{"formula": "Ca-Ga-Al compound Ca8Ga2Al", "sg": "C2/m, monoclinic", "xc": "r2SCAN", "volume [Å³ per atom]": 31}
{"formula": "Ag4As", "sg": "I4/m", "xc": "r2SCAN", "volume [Å³ per atom]": 18}
{"formula": "Cr2Ru5SiB2", "sg": "P4/mbm", "xc": "r2SCAN", "volume [Å³ per atom]": 12}
{"formula": "Hf-Ti-Ag compound HfTiAg", "sg": "P4/nmm, tetragonal", "xc": "r2SCAN", "volume [Å³ per atom]": 19}
{"formula": "Sc-Cu-Au compound Sc3Cu2Au", "sg": "P4/mmm, tetragonal", "xc": "r2SCAN", "volume [Å³ per atom]": 18}
{"formula": "Nb3CrRu2", "sg": "P4/mmm", "xc": "r2SCAN", "volume [Å³ per atom]": 15}
{"formula": "Ni-Rh compound NiRh2", "sg": "Immm, orthorhombic", "xc": "r2SCAN", "volume [Å³ per atom]": 13}
{"formula": "F3 H2 Hg1", "sg": "P2_1/m, monoclinic", "xc": "r2SCAN+rVV10", "volume [Å³ per atom]": 12}
{"formula": "K4CuAuSb2 (potassium copper gold antimonide)", "sg": "C2/m, monoclinic", "xc": "r2SCAN+rVV10", "volume [Å³ per atom]": 32}
{"formula": "La1 Mn1 N1 P1", "sg": "P4/nmm, tetragonal", "xc": "r2SCAN", "volume [Å³ per atom]": 15}
{"formula": "AgCoF3", "sg": "P-1", "xc": "r2SCAN+U", "volume [Å³ per atom]": 14}
{"formula": "Mn2GaCrO6", "sg": "P1", "xc": "r2SCAN+U", "volume [Å³ per atom]": 10}
{"formula": "O6 Rh1 Sr1 Te1", "sg": "P-31c, trigonal", "xc": "r2SCAN", "volume [Å³ per atom]": 14}
{"formula": "NaIn2UBr8 (sodium indium uranium bromide)", "sg": "P2/m, monoclinic", "xc": "r2SCAN+rVV10", "volume [Å³ per atom]": 33}
{"formula": "RbZnInO3 (rubidium zinc indium oxide)", "sg": "P2_1/m, monoclinic", "xc": "r2SCAN", "volume [Å³ per atom]": 16}
{"formula": "Sr-Pt-In compound Sr2Pt4In3", "sg": "Cmce, orthorhombic", "xc": "r2SCAN", "volume [Å³ per atom]": 22}